Relaxed structures from a DFT study of these cases:
- a 2-atom Ta cluster on β-Si3N4(10-10) with 4.5 NH2 and 4.5 NH per nm²
- a single Ta adatom on β-Si3N4(10-10) with 4.5 NH2 and 4.5 NH per nm²
- a 3-atom Ta cluster on β-Si3N4(10-10) with 4.5 NH2 and 4.5 NH per nm²
- a 4-atom Ta cluster on β-Si3N4(10-10) with 4.5 NH2 and 4.5 NH per nm²
- a 5-atom Ta cluster on β-Si3N4(10-10) with 4.5 NH2 and 4.5 NH per nm²
- a 6-atom Ta cluster on β-Si3N4(10-10) with 4.5 NH2 and 4.5 NH per nm²

They can include metastable forms and reference structures, such as a clean host or a free molecule. Learned potentials proposed many of the starting structures, and made any amorphous part.

A slab (H30N54Si36Ta5, net moment 1 μB), relaxed in rev-vdW-DF2 with the first 48 atoms held:
125
Lattice="11.5584 0 0 -1.5723 11.451 0 0 0 27.6" pbc="T T F"
H 10.956 0.417 2
H 8.768 2.326 2
H 6.58 4.234 2
H 4.391 6.142 2
H 2.203 8.051 2
H 0.014 9.96 2
H 4.838 0.961 3.159
H 2.649 2.87 3.159
H 0.461 4.778 3.159
H 9.831 6.686 3.159
H 7.642 8.595 3.159
H 5.454 10.504 3.159
Si 10.872 0.317 3.477
Si 8.683 2.225 3.477
Si 6.495 4.134 3.477
Si 4.306 6.042 3.477
Si 2.118 7.951 3.477
Si -0.071 9.859 3.477
N 5.232 0.477 3.956
N 9.247 0.663 3.975
N 3.044 2.386 3.956
N 7.058 2.571 3.975
N 0.855 4.294 3.956
N 4.87 4.48 3.975
N 10.225 6.203 3.956
N 2.681 6.388 3.975
N 8.037 8.111 3.956
N 0.493 8.297 3.975
N 5.848 10.02 3.956
N 9.863 10.205 3.975
N 0.355 1.511 4.179
N 9.725 3.42 4.179
N 7.536 5.328 4.179
N 5.348 7.237 4.179
N 3.159 9.145 4.179
N 0.971 11.054 4.179
Si 1.998 1.186 4.629
Si -0.19 3.095 4.629
Si 9.18 5.004 4.629
Si 6.991 6.912 4.629
Si 4.803 8.82 4.629
Si 2.614 10.729 4.629
Si 6.138 1.516 4.997
Si 3.95 3.425 4.997
Si 1.761 5.333 4.997
Si -0.427 7.242 4.997
Si 8.943 9.15 4.997
Si 6.754 11.059 4.997
N 7.253 0.589 5.955
N 5.077 2.524 5.961
N 2.892 4.425 5.961
N 0.676 6.317 5.953
N 10.057 8.227 5.96
N 7.868 10.133 5.953
N 2.113 1.291 6.364
N -0.069 3.207 6.373
N 9.288 5.091 6.37
N 7.094 7.002 6.374
N 4.906 8.919 6.366
N 2.716 10.811 6.359
Si 3.246 0.372 7.319
Si 1.055 2.289 7.319
Si 10.426 4.195 7.342
Si 8.243 6.103 7.33
Si 6.043 8.021 7.327
Si 3.855 9.922 7.332
Si 7.388 0.734 7.684
Si 5.22 2.666 7.699
Si 3.033 4.592 7.702
Si 0.819 6.484 7.68
Si 10.202 8.39 7.693
Si 8.013 10.285 7.682
N 6.866 2.324 8.145
N 2.471 6.178 8.089
N 9.035 0.413 8.158
N 4.69 4.271 8.205
N 0.282 8.062 8.189
N 9.652 9.972 8.155
N 4.165 1.453 8.286
N -0.174 5.235 8.312
N 9.173 7.161 8.306
N 6.971 9.075 8.312
N 4.77 10.988 8.32
N 0.168 1.275 8.424
N 2.03 3.321 8.369
N 7.36 5.074 8.443
N 5.136 7.012 8.434
N 2.967 8.911 8.438
N 0.773 10.819 8.41
N 9.544 3.175 8.457
H 2.722 2.651 8.821
Si 10.086 1.579 8.887
Si 7.889 3.491 8.883
Si 5.735 5.46 8.917
Si 3.491 7.319 8.864
Si 1.331 9.255 8.907
Si -0.856 11.137 8.914
H 4.196 1.296 9.315
H -0.265 5.17 9.333
H 9.069 7.083 9.317
H 6.673 9.164 9.283
H 4.495 11.075 9.304
N 9.838 1.393 10.606
N 7.715 3.227 10.646
Ta 1.551 3.345 10.644
N 3.235 7.04 10.608
N 1.314 9.038 10.637
N -0.981 10.813 10.6
N 5.976 5.739 10.708
H 8.453 2.484 10.831
H 2.357 7.618 10.797
H 9.52 0.474 10.919
H 6.995 5.689 10.863
H 5.763 6.737 10.864
H 0.37 9.177 11.014
H 9.677 10.515 10.972
H 1.898 9.75 11.101
H 1.041 0.053 11.221
H 10.594 1.717 11.227
H 8.065 4.025 11.195
H 3.937 7.533 11.183
Ta 3.511 2.479 11.694
Ta 2.713 5.14 11.857
Ta 5.977 2.446 11.969
Ta 5.044 4.604 12.407

A slab (H30N54Si36Ta5, net moment 1 μB), relaxed in PBEsol with the first 48 atoms held:
125
Lattice="11.5584 0 0 -1.5723 11.451 0 0 0 27.6" pbc="T T F"
H 10.956 0.417 2
H 8.768 2.326 2
H 6.58 4.234 2
H 4.391 6.142 2
H 2.203 8.051 2
H 0.014 9.96 2
H 4.838 0.961 3.159
H 2.649 2.87 3.159
H 0.461 4.778 3.159
H 9.831 6.686 3.159
H 7.642 8.595 3.159
H 5.454 10.504 3.159
Si 10.872 0.317 3.477
Si 8.683 2.225 3.477
Si 6.495 4.134 3.477
Si 4.306 6.042 3.477
Si 2.118 7.951 3.477
Si -0.071 9.859 3.477
N 5.232 0.477 3.956
N 9.247 0.663 3.975
N 3.044 2.386 3.956
N 7.058 2.571 3.975
N 0.855 4.294 3.956
N 4.87 4.48 3.975
N 10.225 6.203 3.956
N 2.681 6.388 3.975
N 8.037 8.111 3.956
N 0.493 8.297 3.975
N 5.848 10.02 3.956
N 9.863 10.205 3.975
N 0.355 1.511 4.179
N 9.725 3.42 4.179
N 7.536 5.328 4.179
N 5.348 7.237 4.179
N 3.159 9.145 4.179
N 0.971 11.054 4.179
Si 1.998 1.186 4.629
Si -0.19 3.095 4.629
Si 9.18 5.004 4.629
Si 6.991 6.912 4.629
Si 4.803 8.82 4.629
Si 2.614 10.729 4.629
Si 6.138 1.516 4.997
Si 3.95 3.425 4.997
Si 1.761 5.333 4.997
Si -0.427 7.242 4.997
Si 8.943 9.15 4.997
Si 6.754 11.059 4.997
N 2.9 4.449 5.94
N 7.259 0.604 5.958
N 5.058 2.498 5.956
N 0.691 6.324 5.954
N 10.057 8.23 5.953
N 7.87 10.147 5.958
N 2.118 1.254 6.361
N -0.093 3.166 6.358
N 9.286 5.077 6.359
N 7.118 7.001 6.363
N 4.926 8.917 6.366
N 2.745 10.841 6.377
Si 3.232 0.368 7.345
Si 1.057 2.266 7.308
Si 10.415 4.167 7.315
Si 8.236 6.078 7.32
Si 6.049 7.993 7.316
Si 3.853 9.903 7.322
Si 7.38 0.73 7.689
Si 5.177 2.643 7.687
Si 2.993 4.527 7.683
Si 0.799 6.437 7.685
Si 10.179 8.352 7.684
Si 7.999 10.27 7.693
N 4.654 4.228 8.133
N 9.011 0.396 8.202
N 6.813 2.302 8.162
N 2.04 3.257 8.249
N 2.432 6.11 8.219
N 0.256 8.012 8.167
N 9.634 9.925 8.166
N -0.25 5.239 8.298
N 9.12 7.158 8.329
N 6.933 9.071 8.334
N 4.744 10.981 8.345
N 0.137 1.215 8.359
N 4.142 1.43 8.425
N 9.514 3.152 8.414
N 7.35 5.054 8.412
N 5.144 6.948 8.369
N 2.946 8.869 8.398
N 0.769 10.767 8.408
Si 10.09 1.587 8.87
Si 7.875 3.468 8.883
Si 5.711 5.38 8.878
Si 3.526 7.309 8.851
Si 1.297 9.191 8.884
Si -0.876 11.11 8.887
H 4.766 0.802 8.966
H 5.172 10.483 9.131
H 9.457 6.722 9.19
H 7.321 8.596 9.153
H -0.139 4.999 9.3
H 1.089 4.097 10.145
Ta 2.548 2.869 10.197
N 10.117 1.553 10.647
N 7.798 3.15 10.587
N 5.583 5.27 10.59
N 3.474 7.146 10.626
N 1.1 8.988 10.579
N -1.138 10.998 10.595
H 10.462 0.609 10.941
H 9.165 1.783 10.988
H 6.857 3.026 10.967
H 4.865 4.625 10.988
H 4.406 6.831 10.967
H 0.798 8.107 11.007
H -0.916 10.066 10.96
H 1.012 0.248 11.104
Ta 2.189 5.312 11.101
H 3.142 7.995 11.094
H 8.342 3.762 11.205
H 6.423 5.324 11.162
H 1.425 9.67 11.264
Ta 0.215 2.971 11.369
Ta 2.304 3.387 12.823
Ta 0.412 5.018 12.926

A slab (H30N54Si36Ta5, net moment 1 μB), relaxed in rev-vdW-DF2 with the first 48 atoms held:
125
Lattice="11.5584 0 0 -1.5723 11.451 0 0 0 27.6" pbc="T T F"
H 10.956 0.417 2
H 8.768 2.326 2
H 6.58 4.234 2
H 4.391 6.142 2
H 2.203 8.051 2
H 0.014 9.96 2
H 4.838 0.961 3.159
H 2.649 2.87 3.159
H 0.461 4.778 3.159
H 9.831 6.686 3.159
H 7.642 8.595 3.159
H 5.454 10.504 3.159
Si 10.872 0.317 3.477
Si 8.683 2.225 3.477
Si 6.495 4.134 3.477
Si 4.306 6.042 3.477
Si 2.118 7.951 3.477
Si -0.071 9.859 3.477
N 5.232 0.477 3.956
N 9.247 0.663 3.975
N 3.044 2.386 3.956
N 7.058 2.571 3.975
N 0.855 4.294 3.956
N 4.87 4.48 3.975
N 10.225 6.203 3.956
N 2.681 6.388 3.975
N 8.037 8.111 3.956
N 0.493 8.297 3.975
N 5.848 10.02 3.956
N 9.863 10.205 3.975
N 0.355 1.511 4.179
N 9.725 3.42 4.179
N 7.536 5.328 4.179
N 5.348 7.237 4.179
N 3.159 9.145 4.179
N 0.971 11.054 4.179
Si 1.998 1.186 4.629
Si -0.19 3.095 4.629
Si 9.18 5.004 4.629
Si 6.991 6.912 4.629
Si 4.803 8.82 4.629
Si 2.614 10.729 4.629
Si 6.138 1.516 4.997
Si 3.95 3.425 4.997
Si 1.761 5.333 4.997
Si -0.427 7.242 4.997
Si 8.943 9.15 4.997
Si 6.754 11.059 4.997
N 7.254 0.6 5.963
N 5.06 2.502 5.956
N 2.887 4.428 5.955
N 0.692 6.323 5.958
N 10.055 8.227 5.957
N 7.868 10.144 5.962
N 2.134 1.29 6.371
N -0.096 3.171 6.363
N 9.278 5.079 6.359
N 7.108 6.998 6.365
N 4.919 8.911 6.366
N 2.737 10.834 6.373
Si 3.239 0.367 7.346
Si 1.036 2.254 7.308
Si 10.404 4.175 7.324
Si 8.23 6.081 7.329
Si 6.043 7.991 7.324
Si 3.85 9.9 7.327
Si 7.383 0.733 7.7
Si 5.197 2.65 7.685
Si 3.014 4.561 7.691
Si 0.801 6.451 7.694
Si 10.184 8.357 7.693
Si 8.001 10.273 7.7
N 4.658 4.23 8.141
N 9.017 0.401 8.206
N 6.823 2.311 8.171
N 2.441 6.122 8.218
N 0.265 8.028 8.175
N 9.641 9.936 8.166
N 1.968 3.321 8.313
N -0.237 5.237 8.299
N 9.133 7.155 8.325
N 6.934 9.074 8.326
N 4.736 10.989 8.337
N 0.142 1.226 8.383
N 4.126 1.459 8.393
N 9.512 3.158 8.424
N 7.346 5.063 8.429
N 5.146 6.957 8.398
N 2.948 8.876 8.407
N 0.773 10.785 8.42
Si 10.084 1.593 8.891
Si 7.877 3.48 8.909
Si 5.711 5.388 8.909
Si 3.528 7.321 8.887
Si 1.305 9.208 8.904
Si -0.873 11.112 8.904
H 4.647 0.898 9.081
H 1.349 3.736 9.135
H 7.185 8.698 9.241
H 5.027 10.585 9.228
H -0.237 5.101 9.331
H 9.351 6.809 9.262
Ta 2.726 2.802 10.436
N 7.794 3.166 10.61
N 5.585 5.259 10.616
N 3.432 7.164 10.65
N 1.174 9.007 10.606
N -1.149 10.951 10.607
N 10.129 1.573 10.659
H 10.431 0.634 10.981
H 9.204 1.841 11.028
H 6.861 3.016 10.997
H 4.896 4.591 11.017
H 0.679 8.215 11.027
H -1.126 9.991 10.955
Ta 2.151 5.236 11.116
H 4.35 6.933 11.056
H 2.988 7.982 11.085
H 1.046 0.1 11.174
H 8.33 3.788 11.225
H 6.414 5.369 11.197
H 1.319 9.776 11.257
Ta 0.339 2.973 11.362
Ta 0.399 4.992 12.888
Ta 2.376 3.37 13

A slab (H30N54Si36Ta6), relaxed in r2SCAN+rVV10 with the first 48 atoms held:
126
Lattice="11.5584 0 0 -1.5723 11.451 0 0 0 27.6" pbc="T T F"
H 10.956 0.417 2
H 8.768 2.326 2
H 6.58 4.234 2
H 4.391 6.142 2
H 2.203 8.051 2
H 0.014 9.96 2
H 4.838 0.961 3.159
H 2.649 2.87 3.159
H 0.461 4.778 3.159
H 9.831 6.686 3.159
H 7.642 8.595 3.159
H 5.454 10.504 3.159
Si 10.872 0.317 3.477
Si 8.683 2.225 3.477
Si 6.495 4.134 3.477
Si 4.306 6.042 3.477
Si 2.118 7.951 3.477
Si -0.071 9.859 3.477
N 5.232 0.477 3.956
N 9.247 0.663 3.975
N 3.044 2.386 3.956
N 7.058 2.571 3.975
N 0.855 4.294 3.956
N 4.87 4.48 3.975
N 10.225 6.203 3.956
N 2.681 6.388 3.975
N 8.037 8.111 3.956
N 0.493 8.297 3.975
N 5.848 10.02 3.956
N 9.863 10.205 3.975
N 0.355 1.511 4.179
N 9.725 3.42 4.179
N 7.536 5.328 4.179
N 5.348 7.237 4.179
N 3.159 9.145 4.179
N 0.971 11.054 4.179
Si 1.998 1.186 4.629
Si -0.19 3.095 4.629
Si 9.18 5.004 4.629
Si 6.991 6.912 4.629
Si 4.803 8.82 4.629
Si 2.614 10.729 4.629
Si 6.138 1.516 4.997
Si 3.95 3.425 4.997
Si 1.761 5.333 4.997
Si -0.427 7.242 4.997
Si 8.943 9.15 4.997
Si 6.754 11.059 4.997
N 2.873 4.414 5.946
N 10.06 8.232 5.948
N 7.877 10.142 5.938
N 7.249 0.594 5.953
N 5.067 2.503 5.95
N 0.69 6.322 5.953
N 2.103 1.272 6.358
N -0.08 3.189 6.354
N 9.292 5.101 6.353
N 7.127 7.034 6.358
N 4.9 8.92 6.352
N 2.71 10.812 6.358
Si 3.224 0.358 7.315
Si 1.035 2.265 7.31
Si 10.413 4.178 7.307
Si 8.228 6.087 7.302
Si 6.029 8 7.281
Si 3.84 9.911 7.313
Si 7.382 0.729 7.683
Si 5.196 2.629 7.679
Si 2.997 4.541 7.669
Si 0.807 6.455 7.682
Si 10.196 8.377 7.673
Si 8.013 10.297 7.658
N 9.026 0.402 8.132
N 4.636 4.21 8.129
N 9.654 9.963 8.117
N 6.833 2.299 8.185
N 2.444 6.117 8.176
N 0.264 8.035 8.151
N 4.151 1.421 8.287
N 1.948 3.341 8.278
N 7.317 5.051 8.347
N -0.262 5.27 8.283
N 5.102 6.944 8.291
N 9.106 7.183 8.324
N 6.964 9.06 8.295
N 4.783 10.952 8.29
N 0.132 1.246 8.382
N 9.512 3.159 8.372
N 2.948 8.888 8.4
N 0.763 10.786 8.406
Si 5.693 5.402 8.803
Si 3.505 7.316 8.829
Si 10.05 1.593 8.862
Si 7.884 3.499 8.874
Si 1.307 9.206 8.88
Si -0.871 11.137 8.864
H 6.392 9.43 9.078
H 9.508 6.716 9.166
H 4.25 1.17 9.26
H 1.969 3.145 9.268
H -0.319 5.149 9.288
H 4.754 10.81 9.296
Ta 7.892 8.076 10.248
N 9.854 1.451 10.542
N 7.676 3.509 10.582
N 5.495 5.226 10.558
N 3.558 7.186 10.599
N 1.21 8.968 10.569
N -0.956 11.061 10.64
H 4.612 4.772 10.802
H 6.236 4.563 10.859
H 3.123 6.326 10.935
H 0.193 0.476 10.973
H 9.554 0.577 10.989
H 2.955 7.915 10.979
H 0.349 8.584 10.986
H -0.02 10.974 11.023
H 7.816 2.626 11.055
H 8.185 4.245 11.082
H 10.076 2.181 11.202
H 1.689 9.579 11.219
Ta 5.796 7.271 11.426
Ta 9.243 9.477 11.912
Ta 9.468 6.946 12.101
Ta 6.736 9.745 12.153
Ta 7.53 7.774 13.375

A slab (H30N54Si36Ta6, net moment 2 μB), relaxed in r2SCAN+rVV10 with the first 48 atoms held:
126
Lattice="11.5584 0 0 -1.5723 11.451 0 0 0 27.6" pbc="T T F"
H 10.956 0.417 2
H 8.768 2.326 2
H 6.58 4.234 2
H 4.391 6.142 2
H 2.203 8.051 2
H 0.014 9.96 2
H 4.838 0.961 3.159
H 2.649 2.87 3.159
H 0.461 4.778 3.159
H 9.831 6.686 3.159
H 7.642 8.595 3.159
H 5.454 10.504 3.159
Si 10.872 0.317 3.477
Si 8.683 2.225 3.477
Si 6.495 4.134 3.477
Si 4.306 6.042 3.477
Si 2.118 7.951 3.477
Si -0.071 9.859 3.477
N 5.232 0.477 3.956
N 9.247 0.663 3.975
N 3.044 2.386 3.956
N 7.058 2.571 3.975
N 0.855 4.294 3.956
N 4.87 4.48 3.975
N 10.225 6.203 3.956
N 2.681 6.388 3.975
N 8.037 8.111 3.956
N 0.493 8.297 3.975
N 5.848 10.02 3.956
N 9.863 10.205 3.975
N 0.355 1.511 4.179
N 9.725 3.42 4.179
N 7.536 5.328 4.179
N 5.348 7.237 4.179
N 3.159 9.145 4.179
N 0.971 11.054 4.179
Si 1.998 1.186 4.629
Si -0.19 3.095 4.629
Si 9.18 5.004 4.629
Si 6.991 6.912 4.629
Si 4.803 8.82 4.629
Si 2.614 10.729 4.629
Si 6.138 1.516 4.997
Si 3.95 3.425 4.997
Si 1.761 5.333 4.997
Si -0.427 7.242 4.997
Si 8.943 9.15 4.997
Si 6.754 11.059 4.997
N 7.248 0.594 5.945
N 5.063 2.498 5.939
N 2.868 4.418 5.949
N 7.881 10.147 5.941
N 0.692 6.325 5.956
N 10.055 8.23 5.951
N 2.723 10.81 6.349
N 2.113 1.276 6.355
N -0.081 3.186 6.356
N 9.3 5.109 6.371
N 7.13 7.017 6.361
N 4.902 8.897 6.351
Si 3.23 0.346 7.302
Si 1.035 2.256 7.305
Si 10.405 4.162 7.315
Si 8.215 6.083 7.328
Si 6.025 7.974 7.291
Si 3.835 9.89 7.305
Si 7.351 0.707 7.674
Si 5.175 2.613 7.664
Si 2.99 4.536 7.679
Si 0.816 6.444 7.688
Si 10.185 8.366 7.673
Si 7.992 10.273 7.669
N 8.991 0.383 8.141
N 4.628 4.187 8.09
N 0.244 8.013 8.149
N 6.808 2.281 8.17
N 2.444 6.111 8.214
N 9.628 9.928 8.163
N 0.12 1.213 8.34
N 4.13 1.413 8.302
N 1.927 3.337 8.296
N -0.268 5.255 8.314
N 5.124 6.926 8.324
N 6.971 9.023 8.279
N 4.751 10.944 8.284
N 9.496 3.129 8.376
N 7.309 5.037 8.363
N 9.119 7.163 8.396
N 2.93 8.862 8.367
N 0.763 10.758 8.353
Si 10.06 1.558 8.835
Si 5.66 5.357 8.832
Si 7.857 3.472 8.86
Si 3.527 7.318 8.863
Si 1.302 9.188 8.852
Si -0.854 11.117 8.864
H 9.717 6.551 8.961
H 4.446 0.992 9.167
H 2.161 2.977 9.212
H 0.013 4.864 9.204
H 6.458 9.365 9.175
H 4.87 10.704 9.281
Ta 8.01 8.365 10.34
N 5.299 5.105 10.485
N 1.214 8.899 10.546
N 9.91 1.324 10.578
N 7.8 3.305 10.575
N 3.659 7.388 10.617
N -0.896 11.096 10.567
H 5.073 4.163 10.768
H 0.295 8.692 10.928
H 10.817 1.152 11.016
H 9.414 2.115 11.002
H 7.051 2.759 10.977
H 3.856 6.453 10.981
H 2.783 7.737 11.01
H 10.028 10.403 11.008
H 7.918 4.163 11.106
H -0.012 11.131 11.051
H 5.864 5.591 11.195
H 1.702 9.537 11.164
Ta 7.141 10.831 11.208
Ta 5.64 8.475 11.412
Ta 7.268 7.152 12.823
Ta 8.305 9.363 12.849
Ta 5.916 9.816 13.507

A slab (H30N54Si36Ta6, net moment 2 μB), relaxed in r2SCAN+rVV10 with the first 48 atoms held:
126
Lattice="11.5584 0 0 -1.5723 11.451 0 0 0 27.6" pbc="T T F"
H 10.956 0.417 2
H 8.768 2.326 2
H 6.58 4.234 2
H 4.391 6.142 2
H 2.203 8.051 2
H 0.014 9.96 2
H 4.838 0.961 3.159
H 2.649 2.87 3.159
H 0.461 4.778 3.159
H 9.831 6.686 3.159
H 7.642 8.595 3.159
H 5.454 10.504 3.159
Si 10.872 0.317 3.477
Si 8.683 2.225 3.477
Si 6.495 4.134 3.477
Si 4.306 6.042 3.477
Si 2.118 7.951 3.477
Si -0.071 9.859 3.477
N 5.232 0.477 3.956
N 9.247 0.663 3.975
N 3.044 2.386 3.956
N 7.058 2.571 3.975
N 0.855 4.294 3.956
N 4.87 4.48 3.975
N 10.225 6.203 3.956
N 2.681 6.388 3.975
N 8.037 8.111 3.956
N 0.493 8.297 3.975
N 5.848 10.02 3.956
N 9.863 10.205 3.975
N 0.355 1.511 4.179
N 9.725 3.42 4.179
N 7.536 5.328 4.179
N 5.348 7.237 4.179
N 3.159 9.145 4.179
N 0.971 11.054 4.179
Si 1.998 1.186 4.629
Si -0.19 3.095 4.629
Si 9.18 5.004 4.629
Si 6.991 6.912 4.629
Si 4.803 8.82 4.629
Si 2.614 10.729 4.629
Si 6.138 1.516 4.997
Si 3.95 3.425 4.997
Si 1.761 5.333 4.997
Si -0.427 7.242 4.997
Si 8.943 9.15 4.997
Si 6.754 11.059 4.997
N 7.245 0.589 5.936
N 5.058 2.496 5.94
N 2.875 4.417 5.94
N 0.697 6.335 5.933
N 10.052 8.232 5.946
N 7.864 10.139 5.945
N 2.125 1.283 6.375
N -0.073 3.171 6.353
N 9.296 5.083 6.351
N 7.114 6.996 6.362
N 4.917 8.894 6.371
N 2.738 10.831 6.373
Si 3.224 0.354 7.326
Si 1.044 2.279 7.318
Si 10.429 4.177 7.304
Si 8.248 6.078 7.315
Si 6.064 7.99 7.319
Si 3.854 9.895 7.312
Si 7.403 0.74 7.648
Si 5.207 2.662 7.656
Si 3.002 4.569 7.667
Si 0.816 6.463 7.66
Si 10.179 8.365 7.675
Si 8.002 10.281 7.671
N 9.021 0.411 8.124
N 6.839 2.31 8.102
N 4.661 4.239 8.068
N 2.48 6.167 8.104
N 0.267 8.047 8.116
N 9.634 9.952 8.146
N -0.191 5.235 8.236
N 2.003 3.321 8.318
N 9.143 7.154 8.306
N 6.944 9.082 8.308
N 4.75 11 8.3
N 0.161 1.251 8.403
N 4.219 1.39 8.388
N 9.538 3.143 8.376
N 7.347 5.031 8.367
N 5.174 6.954 8.412
N 2.953 8.888 8.406
N 0.769 10.778 8.405
H 4.956 0.706 8.679
Si 7.911 3.458 8.834
Si 5.716 5.365 8.826
Si 3.532 7.312 8.817
Si 10.081 1.569 8.879
Si 1.305 9.19 8.861
Si -0.872 11.12 8.885
H 2.653 2.707 9.013
H -0.037 4.989 9.239
H 9.412 6.8 9.222
H 7.262 8.677 9.179
H 5.056 10.603 9.18
N 9.981 1.212 10.549
N 7.73 3.244 10.53
N 5.667 5.103 10.584
N 3.558 7.278 10.591
N 1.097 8.948 10.612
N -0.909 10.836 10.584
Ta 3.74 1.663 10.714
Ta 1.742 3.347 10.668
H 6.54 4.565 10.777
H 0.183 9.455 10.774
H 9.061 1.11 10.95
H 7.067 2.563 10.893
H 4.506 7.428 10.927
H 2.998 8.03 10.99
H 9.711 10.896 10.966
H 1.238 0.075 11.091
H 5.761 5.966 11.112
H 1.734 9.564 11.133
H 10.576 1.762 11.17
H 8.51 3.412 11.152
Ta 4.139 3.793 11.736
Ta -0.049 4.931 11.684
Ta 2.485 5.682 11.788
Ta 0.466 7.172 12.14

A slab (H30N54Si36Ta6), relaxed in r2SCAN+rVV10 with the first 48 atoms held:
126
Lattice="11.5584 0 0 -1.5723 11.451 0 0 0 27.6" pbc="T T F"
H 10.956 0.417 2
H 8.768 2.326 2
H 6.58 4.234 2
H 4.391 6.142 2
H 2.203 8.051 2
H 0.014 9.96 2
H 4.838 0.961 3.159
H 2.649 2.87 3.159
H 0.461 4.778 3.159
H 9.831 6.686 3.159
H 7.642 8.595 3.159
H 5.454 10.504 3.159
Si 10.872 0.317 3.477
Si 8.683 2.225 3.477
Si 6.495 4.134 3.477
Si 4.306 6.042 3.477
Si 2.118 7.951 3.477
Si -0.071 9.859 3.477
N 5.232 0.477 3.956
N 9.247 0.663 3.975
N 3.044 2.386 3.956
N 7.058 2.571 3.975
N 0.855 4.294 3.956
N 4.87 4.48 3.975
N 10.225 6.203 3.956
N 2.681 6.388 3.975
N 8.037 8.111 3.956
N 0.493 8.297 3.975
N 5.848 10.02 3.956
N 9.863 10.205 3.975
N 0.355 1.511 4.179
N 9.725 3.42 4.179
N 7.536 5.328 4.179
N 5.348 7.237 4.179
N 3.159 9.145 4.179
N 0.971 11.054 4.179
Si 1.998 1.186 4.629
Si -0.19 3.095 4.629
Si 9.18 5.004 4.629
Si 6.991 6.912 4.629
Si 4.803 8.82 4.629
Si 2.614 10.729 4.629
Si 6.138 1.516 4.997
Si 3.95 3.425 4.997
Si 1.761 5.333 4.997
Si -0.427 7.242 4.997
Si 8.943 9.15 4.997
Si 6.754 11.059 4.997
N 7.255 0.604 5.936
N 5.072 2.505 5.94
N 2.873 4.406 5.946
N 7.863 10.133 5.943
N 0.69 6.323 5.951
N 10.059 8.232 5.95
N 2.103 1.279 6.359
N -0.084 3.184 6.355
N 9.287 5.094 6.356
N 7.101 7.006 6.355
N 4.914 8.916 6.36
N 2.742 10.848 6.37
Si 3.218 0.357 7.311
Si 1.034 2.27 7.315
Si 10.415 4.179 7.308
Si 8.225 6.092 7.309
Si 6.036 7.991 7.314
Si 3.84 9.895 7.309
Si 7.414 0.756 7.647
Si 5.21 2.669 7.654
Si 3.006 4.549 7.67
Si 0.824 6.464 7.681
Si 10.192 8.374 7.679
Si 8.001 10.276 7.665
N 9.028 0.41 8.108
N 6.851 2.33 8.119
N 4.65 4.222 8.119
N 9.628 9.953 8.145
N 2.464 6.118 8.154
N 0.274 8.045 8.159
N 4.181 1.419 8.317
N 1.992 3.311 8.284
N -0.22 5.246 8.281
N 9.133 7.17 8.282
N 6.921 9.095 8.288
N 4.773 10.989 8.318
N 0.145 1.257 8.4
N 9.52 3.149 8.382
N 7.317 5.071 8.38
N 5.143 6.975 8.392
N 2.944 8.87 8.371
N 0.744 10.789 8.375
Si 7.897 3.515 8.847
Si 10.069 1.567 8.867
Si 5.673 5.402 8.867
Si 3.502 7.308 8.879
Si 1.328 9.239 8.877
Si -0.882 11.126 8.879
H 5.314 10.426 8.988
H 3.601 1.811 9.077
H 1.862 3.256 9.287
H -0.226 5.077 9.276
H 9.178 6.96 9.268
H 7.028 8.844 9.263
Ta 5.326 0.514 10.181
N 9.899 1.318 10.54
N 5.455 5.209 10.541
N 7.882 3.497 10.63
N 3.25 7.229 10.573
N 1.184 9.069 10.63
N -0.938 10.844 10.569
H 1.513 8.13 10.883
H 0.203 9.226 10.883
H 9.042 0.934 10.956
H 8.823 3.283 10.957
H 5.177 4.314 10.964
H 7.597 4.418 10.959
H 3.483 6.342 10.998
H 9.702 10.935 10.983
H 3.679 7.989 11.113
H -0.261 11.381 11.124
H 10.568 1.621 11.231
H 5.693 5.907 11.229
Ta 6.562 2.045 11.924
Ta 2.401 10.527 11.928
Ta 4.063 1.614 12.313
Ta 4.89 10.976 12.396
Ta 5.233 0.614 14.231
